DFT results

[r2SCAN] W3Mn3C in Fd-3m: largest atom-resolved magnetic moment = 2.90 μ_B, magnetic polarization J = 0.40 T, magnitude of the spin polarization at the Fermi level = 10 %
[r2SCANh] Li31Mg7Mn6N26 in P1, #1 (remark: the magnetic order is undecided): largest atom-resolved magnetic moment = 1.58 μ_B, magnetic polarization J = 0.15 T, energy change from FM to the most stable non-FM ordering = 1 meV per magnetic atom
[r2SCAN+U] BaFeSi4O10 in P21212 (remark: the magnetic order is undecided): largest atom-resolved magnetic moment = 3.39 μ_B, magnetic polarization J = 0.21 T, energy change from FM to the most stable non-FM ordering = 0.0 meV per magnetic atom
[r2SCAN] MoMn3Al2Ge2 in P-4m2, #115: largest atom-resolved magnetic moment = 3.53 μ_B, magnetic polarization J = 0.23 T, magnitude of the spin polarization at the Fermi level = 17 %, energy change from FM to the most stable non-FM ordering = -19 meV per magnetic atom
[r2SCAN+U] Mg4V3O7 in R-3, #148: largest atom-resolved magnetic moment = 2.19 μ_B, magnetic polarization J = 0.00 T, energy change from FM to the most stable non-FM ordering = -232 meV per magnetic atom
[r2SCAN] Fe4N in P-4m2, #115: largest atom-resolved magnetic moment = 2.81 μ_B, magnetic polarization J = 0.00 T, magnitude of the spin polarization at the Fermi level = 0.00 %, energy change from FM to the most stable non-FM ordering = -44 meV per magnetic atom; vs observed: Fe4N (fcc, Pm-3m): ordered moment 2.98 μB (for Fe, 300 K, one of two Fe sublattices); Fe4N (γ', Pm-3m): saturation magnetisation 1.8 T
[r2SCAN] LaFe5P3 in P4mm, #99: largest atom-resolved magnetic moment = 2.55 μ_B, magnetic polarization J = 0.66 T, magnitude of the spin polarization at the Fermi level = 6 %
[r2SCAN] Sr2RuO5 in P212121, #19: largest atom-resolved magnetic moment = 0.90 μ_B, magnetic polarization J = 0.00 T, energy change from FM to the most stable non-FM ordering = -7 meV per magnetic atom
[r2SCAN] La3CuO4N in C2/m: largest atom-resolved magnetic moment = 0.38 μ_B, magnetic polarization J = 0.00 T, energy change from FM to the most stable non-FM ordering = -48.1 meV per magnetic atom
[r2SCAN] LaFeGe in P-6m2, #187: largest atom-resolved magnetic moment = 2.89 μ_B, magnetic polarization J = 0.00 T, magnitude of the spin polarization at the Fermi level = 0.00 %, energy change from FM to the most stable non-FM ordering = -36.4 meV per magnetic atom
[r2SCAN+U] CrTc2O2F7 in C2/c, #15: largest atom-resolved magnetic moment = 2.40 μ_B, magnetic polarization J = 0.00 T, energy change from FM to the most stable non-FM ordering = -252 meV per magnetic atom
[r2SCAN] Sc6MnNi in Imm2, #44: largest atom-resolved magnetic moment = 4.06 μ_B, magnetic polarization J = 0.17 T, magnitude of the spin polarization at the Fermi level = 16 %, energy change from FM to the most stable non-FM ordering = 16 meV per magnetic atom